{"compound": "orthorhombic Ca₂BaS₃", "space_group": "Immm", "method": "r2SCAN", "volume [Å³ per atom]": 26.6}
{"compound": "orthorhombic MoScN₃", "space_group": "Pmc2₁", "method": "r2SCAN", "lowest zone-center optical phonon frequency (negative if imaginary) [1/cm]": 98.71}